DFT results

With HSE06 on r2SCAN+rVV10 geometries, we obtain for substitutional Al_Zr defect at the (100) 180° domain wall of Pca2_1 ZrO2 (with the tetragonal pattern kept and the polar layers in register, charge -1, defect at (0, 0, 0) of the non-polar parent's cell, one defect per 51 Å² of wall, wall moving with oxygen staying in its cation tetrahedron) (remark: not checked against measurements; depends on the cell's width) an activation energy for motion of an equal area of pristine domain wall of 0.210 eV.
Calculations on a scandium–boron defect pair (ScSi–BSi) in 4H-silicon carbide (4H polytype, charge -1, spin 1/2, on the hexagonal site of Si and the quasi-cubic site of Si, about Cs symmetry, nucleus: Sc with 5 C at 2.09 to 2.81 Å, part of the defect, 2.15 Å from the atom with the most spin) with r2SCAN on HSE06 geometries (remark: transition-metal guests' couplings missed their lab check) yield a scandium-45 isotropic hyperfine constant of 113 MHz and a b(⁴⁵Sc) (where A_∥ = a + 2b) of 31.3 MHz.
Calculations on a silver-on-silicon substitution (AgSi) in alpha-quartz silicon dioxide (net spin 1 μB at charge -2 and 0 μB at charge -3, in a metastable form at charge -3) with r²SCAN (remark: an unsure charge correction; one vibration describes it poorly; such values missed their lab check) yield a S (q = -2, from the q = -3 geometry) of 68, an effective harmonic phonon energy of the q = -2 potential energy curve in the -2/-3 configuration coordinate diagram of 20 meV, a S (q = -3, from the q = -2 geometry) of 36, an effective harmonic phonon energy of the q = -3 potential energy curve in the -2/-3 configuration coordinate diagram of 28 meV and a free-to-bound emission linewidth at 0 K (hole capture in charge state -3) of 0.51 eV.
With r2SCAN+rVV10, we obtain for cation-deficient rocksalt Zn0.67Mg0.33O with 4.17% La and 2.08% compensating vacancies on the cation sublattice (stress-free, one quasi-random Zn29Mg16La2O48 cell) an effective coordination of Zn atoms of 5.7, a mean bond length around Zn of 2.126 Å, an effective coordination of Mg atoms of 5.9, a mean bond length around Mg of 2.108 Å, an effective coordination of La atoms of 5.9 and a mean bond length around La of 2.331 Å.